First-principles data

Mg_4 cluster supported on a MoSe2 monolayer, most stable configuration found, no reaction with the surface
functional: r2SCAN+rVV10
remark: this method missed its lab check; a larger cell may hold a lower, longer shape
binding energy per atom against isolated adatoms (positive if bound): 0.39 eV
energy to detach one atom as an isolated adatom: 0.48 eV
energy per atom relative to the bulk metal: 1.00 eV
binding energy per atom against free atoms (positive if bound): 0.81 eV
energy to split into adsorbed clusters of 2 and 2 atoms: 0.77 eV

2-atom Ta cluster on clean beta-phase Si3N4(0001), most stable configuration found, no reaction with the surface
functional: DFT-PBEsol
remark: the same calculation in r2SCAN+rVV10 missed its lab check; the intact adatom is only metastable; the surface is metastable, as it has a lower form; the flat form isn't level
binding energy per atom against isolated adatoms (positive if bound): -0.73 eV
energy to detach one atom as an isolated adatom: -1.45 eV

a 4-atom Sn cluster on Si(100)-(2×1), with one H on each dimer atom, lowest form found, unreacted with the surface
functional: DFT-PBEsol
remark: the same calculation in r2SCAN+rVV10 missed its lab check; the intact adatom is only metastable; rests on an intact structure that is metastable against reacting with the surface
binding energy per atom against isolated adatoms (positive if bound): 1.04 eV
energy to detach one atom as an isolated adatom: 1.85 eV